{"formula": "gas-phase reaction MoOF4 + SiF(OH)(OSiH3)2 → MoO(OSiF(OSiH3)2)F3 + HF", "case": "second reactant: a molecular model of a silanol beside a fluoride; surface modeled: silica", "xc": "ωB97X-D3(BJ)", "remark": "the new group bends back onto the metal, which a surface may not allow", "change in entropy from reactants to products at 298 K and 1 bar [J/(mol K)]": -65.5, "ZPE contribution to the enthalpy of reaction [kJ mol⁻¹]": -1.5}
{"formula": "Mo(110), with half a layer of O in threefold hollows (2×1)", "case": "C atom (bonded to O and 2 C; one of 2 alike) of intact adsorbed acetylacetone (enol), coverage 0.89 per nm²", "xc": "PBEsol ΔSCF on r2SCAN+rVV10 geometries", "remark": "not checked against measurements; at best metastable, as a reacted form is lower", "core-level C 1s binding-energy shift (relative to C bonded to O and 2 C in gaseous Hacac, 1.31, 1.38 and 1.49 Å from its heavy neighbours, after adding the adsorbate-free surface's work function) [eV]": -1.73}
{"formula": "a 3-atom Co cluster on monolayer 1T-SnS2", "case": "lowest form found, including any reaction with the surface", "xc": "r2SCAN+rVV10", "remark": "this method missed its lab check; an atom lies within the surface; it reacts with the surface, and a lower structure may well be missing; its magnetic state differs between methods", "cluster binding energy per atom vs. separated adatoms on the surface (positive = bound) [eV]": 0.35, "mean adsorption energy per atom relative to free atoms (positive = exothermic) [eV]": 4.32}
{"formula": "P42/nmc-phase HfO2 whose cation sites are 12.5% Gd and whose O sites are 3.12% vacant, the vacancies compensating the dopant", "case": "in-plane cell vectors of the polar phase's (001) plane scaled by -2% biaxial strain, own orientation of lowest energy, one special quasi-random Hf28Gd4O62 cell", "xc": "DFT (LDA)", "remark": "not checked against measurements; the tetragonal cell is distorted, and is tetragonal only on average", "smallest pseudocubic lattice constant [Å]": 4.923, "intermediate-length cell edge in the pseudocubic setting [Å]": 5.094, "max(a_pc, b_pc, c_pc) [Å]": 5.120}
{"formula": "reaction CH3CCl3(g) → CH3CCl2(g) + Cl(g)", "case": "parent molecule: 1,1,1-trichloroethane", "xc": "PBE0-D3(BJ)//ωB97X-D3(BJ)", "remark": "not checked against measurements", "D_0 [eV]": 3.00}
{"formula": "amorphous phase of Ta2O5", "case": "reaction Ta-O + H2O → Ta-OH + H-O of one molecule with one Ta-O bond, one site chosen for a low-lying TS, d(Ta–O) = 2.06 Å, ∠Ta–O–Ta = 139°, 5 O on the attacked Ta, 2 Ta on the leaving O", "xc": "r2SCAN on r2SCAN+rVV10 geometries", "remark": "not checked against measurements; a learned potential made the glass; other bonds change too; the search is unsure in glasses with a metal", "initial-state energy (molecule next to the bond) referenced to the free gas and the bare glass [eV]": -0.54}
{"formula": "the reaction Al(N(CH3)2)2* + TiBr4* → Al(N(CH3)2)2Br* + TiBr3* on Al-terminated γ-TiAl(110)", "xc": "rev-vdW-DF2", "remark": "the program warned about an electronic state; close to its periodic image, so may depend on the cell's size", "Ti–Br distance in the transition state, breaking bond [Å]": 3.77, "aluminum-bromine distance in the activated complex (bond being formed) [Å]": 3.16, "magnitude of the TS imaginary frequency with the slab atoms held fixed [cm-1]": 51, "net adsorbate charge at the transition state from Bader analysis [e]": -2.37, "change in forward activation energy on including zero-point energy [eV]": 0.01}
{"formula": "aqueous-phase H3PO4 attack that cleaves the Y–O bond of the Y-silicate model cluster Y(OH)2(H2O)-OSi(OH)3", "case": "microsolvated by 3 additional H2O, etchant at 1 M, associative route (new group binds the metal first), not the lowest identified", "xc": "PBE0-D3(BJ)/SMD//B3LYP-D4", "remark": "this method missed its lab check; the metal has fewer neighbors than in many solids, so may react far more easily than its film; the metal may hold too few waters; ωB97M-V's barriers on metals are below measured ones; forms with a further bridge, which can be much lower, were left out", "ΔG‡(25 °C, largest rise from reactants or any earlier minimum) [kJ mol⁻¹]": 48.5}
{"formula": "Mg-Si co-doped wurtzite AlN with 8.33% Mg and 8.33% Si on the cation sites", "case": "0 GPa, Al40Mg4Si4N48 quasirandom supercell, single configuration, one polar domain", "xc": "r2SCAN+rVV10", "remark": "not checked against measurements", "C11 [GPa]": 391, "C12 [GPa]": 136, "C13 [GPa]": 106, "C33 [GPa]": 363, "C44 [GPa]": 117}
{"formula": "Ruddlesden-Popper phase Ba2HfO4", "case": "film orientation: (001), biaxial strain: -2%, space group: I4/mmm, axes: ideal Ruddlesden-Popper cell with a ≤ b", "xc": "DFT-PBEsol", "remark": "the same calculation in r2SCAN+rVV10 missed its lab check; r2SCAN+rVV10 missed a lab check of how strain shifts anatase's soft mode", "frequency of the soft mode polarized along a [cm-1]": 110, "soft-mode wavenumber along b [cm-1]": 110, "soft-mode frequency along the c axis [cm-1]": 137, "Δε_soft/ε_ion along a": 0.42, "relative weight of the soft mode in the phonon part of the permittivity (E ∥ b)": 0.42, "ratio of the soft-mode dielectric strength to the ionic permittivity along c": 0.36}
{"formula": "Σ21 (4-21)[11-2] symmetric tilt grain boundary in rock-salt ZrN", "xc": "DFT-r2SCAN", "remark": "not checked against measurements", "work of separation, W_sep [J/m²]": 2.62}
{"formula": "SiF2I adsorbed on Si-terminated IrSi(011) (axes b < a < c)", "xc": "rev-vdW-DF2", "remark": "some starts fell apart, so it may be short-lived", "net Bader charge of the adsorbate [e]": 0.26, "work function change upon adsorption at one adsorbate per 1.57 nm² [eV]": 0.11, "highest harmonic vibrational frequency of the adsorbate [cm-1]": 839}